{"compound": "chromium difluoride dioxide (CrO₂F₂)", "space_group": "P2₁/c", "method": "r2SCAN+rVV10", "first-neighbor distance r(Cr–O) [Å]": 1.55, "first-neighbor distance r(Cr–F) [Å]": 1.77}
{"compound": "zinc-blende GaSb", "space_group": "F-43m", "system": "Be on Ga's site next to Si on Sb's site", "method": "HSE06", "magnetic moment (q = -2) [μB]": 0}
{"compound": "zinc diarsenide (ZnAs₂)", "space_group": "P4₃2₁2", "system": "arsenic vacancy, site 8b at 0.0 0.98 0.87", "method": "r2SCAN with HSE06 band edges", "(0/+) level relative to the valence band maximum [eV]": 0.48, "(0/+) level's depth below the conduction band minimum [eV]": 1.25, "(-/0) level relative to the valence band maximum [eV]": 0.96, "(-/0) level's depth below the conduction band minimum [eV]": 0.77}
{"compound": "defect-spinel dialuminum trisulfide", "system": "interstitial sulfur", "method": "r2SCAN with HSE06 band edges", "remark": "further charges may be stable", "(2-/0) level relative to the valence band maximum [eV]": 2.36, "(2-/0) level's depth below the conduction band minimum [eV]": 0.23}
{"compound": "anti-K2NiF4-type Ca₄P₂O(001) surface", "system": "terminated by Ca over P", "method": "r²SCAN", "perpendicular relaxation of the outermost calcium atoms away from the slab's central plane [Å]": -0.09}
{"compound": "Ba₄Ag₃Ga(100) surface", "space_group": "Pmm2", "system": "terminated by Ba₂AgGa over Ba₂Ag₂ and, on the other side, terminated by Ba₂Ag₂ over Ba₂AgGa", "method": "r²SCAN", "avg. surface energy γs [J m-2]": 0.53, "half the trace of the mean surface stress tensor (tensile positive) [N/m]": 0.3}
{"compound": "alpha-tungstia(102) surface", "space_group": "P4/ncc", "system": "terminated by O over O and W", "method": "r²SCAN", "isotropic surface stress f (tensile positive) [N/m]": -1.0}
{"compound": "bromellite (beryllium monoxide)", "system": "pair made of a lithium atom occupying a beryllium lattice site and a boron atom occupying a beryllium lattice site", "method": "PBE0", "pairing energy ((B_Be–Li_Be)⁺ formed from B_Be⁺ + Li_Be⁰, energy released on pairing) [eV]": 0.26, "pairing energy ((B_Be–Li_Be)⁰ formed from B_Be⁺ + Li_Be⁻, energy released on pairing) [eV]": 0.83, "pairing energy ((B_Be–Li_Be)²⁻ formed from B_Be⁻ + Li_Be⁻, energy released on pairing) [eV]": -0.21}
{"compound": "Sr3Nb4O12", "space_group": "Im-3", "system": "(211) surface, ending in 2 O (out of 3 O) over SrNb2O2 and, on the other side, ending in O (out of 3 O) over O", "method": "r²SCAN", "avg. surface energy γs [J m-2]": 1.55, "half the trace of the mean surface stress tensor (tensile positive) [N/m]": -0.5}
{"compound": "Sc2O2S", "space_group": "P63/mmc", "system": "O on S's site, in the growth that favours it most", "method": "r2SCAN with HSE06 band edges", "formation energy ΔEf with the Fermi level at the center of the bandgap [eV]": 1.39}
{"compound": "Ba₃In₄O₉(011̄2) surface", "space_group": "R32", "system": "terminated by BaO over O, from the bulk band edges", "method": "HSE06", "E_vac − E_CBM [eV]": 1.9}
{"compound": "Sr₂YInS₅(010) surface", "space_group": "Cmc2₁", "system": "terminated by S over In, from the bulk band edges", "method": "r²SCAN", "E_vac − E_CBM [eV]": 4.1}
{"compound": "cadmium germanium nitride (CdGeN₂)", "space_group": "I4̄2d", "system": "aluminum atom occupying a germanium lattice site", "method": "r2SCAN with HSE06 band edges", "remark": "further charges may be stable", "number of unpaired spins in charge state 0": 1, "number of unpaired spins in charge state -1": 0.00}
{"compound": "rock-salt ScS", "space_group": "Fm-3m", "system": "neutral Sc vacancy, Sc-rich", "method": "r²SCAN", "formation enthalpy [eV]": 0.9}
{"compound": "Ca₂(Se₂O₅)(SeO₃)", "space_group": "P1̄", "system": "lithium atom occupying a calcium lattice site, site 2i at 0.21 0.34 0.04, in the growth that favours it most", "method": "r2SCAN with HSE06 band edges", "formation energy ΔEf with the Fermi level at the center of the bandgap [eV]": 0.39}
{"compound": "Bi₄In₂S₉", "space_group": "P3̄c1", "system": "indium vacancy", "method": "HSE06", "(+/3+) level relative to the valence band maximum [eV]": 0.45, "(+/3+) level's depth below the conduction band minimum [eV]": 0.81, "(3-/+) level relative to the valence band maximum [eV]": 0.61, "(3-/+) level's depth below the conduction band minimum [eV]": 0.65}
{"compound": "Cu₂MoO₄", "space_group": "Fddd", "system": "oxygen vacancy", "method": "r2SCAN with HSE06 band edges", "number of unpaired spins in charge state 0": 0.00, "number of unpaired spins in charge state -1": 1, "number of unpaired spins in charge state -2": 0.00}
{"compound": "gallium mononitride (GaN)", "system": "pair made of the nitrogen vacancy and an indium atom occupying a gallium lattice site", "method": "HSE06", "pairing energy (EF at the VBM, energy released on pairing) [eV]": 0.04, "pairing energy (EF at midgap, energy released on pairing) [eV]": 0.78, "pairing energy (EF at the CBM, energy released on pairing) [eV]": 0.83, "pairing energy (neutral pair from neutral constituents, energy released on pairing) [eV]": 0.83}
{"compound": "SrCaSi", "space_group": "Pnma", "system": "interstitial silicon", "method": "r2SCAN with HSE06 band edges", "(+/2+) level relative to the valence band maximum [eV]": 0.26, "(+/2+) level's depth below the conduction band minimum [eV]": 0.59, "(0/+) level relative to the valence band maximum [eV]": 0.69, "(0/+) level's depth below the conduction band minimum [eV]": 0.17, "(-/0) level relative to the valence band maximum [eV]": 0.78, "(-/0) level's depth below the conduction band minimum [eV]": 0.07}
{"compound": "theta-aluminum(III) oxide", "system": "pair made of the aluminum vacancy and a nitrogen atom occupying an oxygen lattice site", "method": "HSE06", "remark": "N_O–v_Al can rearrange into a lower defect", "pairing energy (neutral pair from neutral constituents, energy released on pairing) [eV]": 3.31}
{"compound": "bixbyite In2O3", "space_group": "Ia-3", "system": "Si on In's site next to Zn on In's site", "method": "r²SCAN", "remark": "the host may rearrange around Si_In–Zn_In(+2)", "(+/2+) level relative to the valence band maximum [eV]": -0.15}
{"compound": "La₃AuSiS₇(112̄0) surface", "space_group": "P6₃", "system": "terminated by half a plane of Au₂Si₂S₂ over S, from the bulk band edges", "method": "r²SCAN", "E_vac − E_CBM [eV]": 3.9}
{"compound": "zinc monoxide (ZnO)", "system": "hafnium atom occupying a zinc lattice site", "method": "r2SCAN with HSE06 band edges", "remark": "further charges may be stable", "(+/2+) level relative to the valence band maximum [eV]": 2.40, "(+/2+) level's depth below the conduction band minimum [eV]": 0.13, "(0/+) level's depth below the conduction band minimum [eV]": 0.03}
{"compound": "SrAu₃Ge(001) surface", "space_group": "P4/nmm", "system": "terminated by Au over 2 Sr and, on the other side, terminated by Ge over 4 Au", "method": "r²SCAN", "avg. surface energy γs [J m-2]": 0.79, "half the trace of the mean surface stress tensor (tensile positive) [N/m]": 0.1}
{"compound": "Y2Pd", "space_group": "Pnma", "system": "(100) surface, ending in half a plane of Y over Y", "method": "r²SCAN", "WF [eV]": 2.8}
{"compound": "K₄HgAs₂(101̄4) surface", "space_group": "R3̄m", "system": "terminated by K over As, from the bulk band edges", "method": "r2SCAN+rVV10", "E_vac − E_CBM [eV]": 1.7}
{"compound": "CaNb₂O₃(PO₄)₂(100) surface", "space_group": "C2/c", "system": "terminated by half a plane of CaO over O, from the bulk band edges", "method": "r²SCAN", "E_vac − E_CBM [eV]": 3.4}
{"compound": "NiRuF₆(011̄2) surface", "space_group": "R3̄", "system": "terminated by half a plane of F over 2 F, NiRu, 2 F, 2 F and 2 F", "method": "r2SCAN+U", "surface energy per unit area [J m-2]": 0.4}
{"compound": "CePdAs(101̄0) surface", "space_group": "P6₃/mmc", "system": "terminated by half a plane of Ce over PdAs", "method": "r²SCAN", "WF [eV]": 1.8}
{"compound": "CaMnF6", "space_group": "Fm-3m", "system": "(100) surface, ending in F over CaMnF4", "method": "r2SCAN+U", "perpendicular relaxation of the outermost fluorine atoms away from the slab's central plane [Å]": 0.02}
{"compound": "monoclinic hafnium(IV) oxide", "system": "pair made of a titanium atom occupying a hafnium lattice site and a calcium atom occupying a hafnium lattice site", "method": "r²SCAN", "remark": "the host may rearrange around Ca_Hf–Ti_Hf(0); the host may rearrange around Ca_Hf(0)", "pairing energy ((Ca_Hf–Ti_Hf)⁰ formed from Ca_Hf⁰ + Ti_Hf⁰, energy released on pairing) [eV]": 0.42}
{"compound": "La2NiBi", "space_group": "Pnma", "system": "(001) surface, ending in La over Bi", "method": "r2SCAN+rVV10", "surface energy per unit area [J m-2]": 1.0}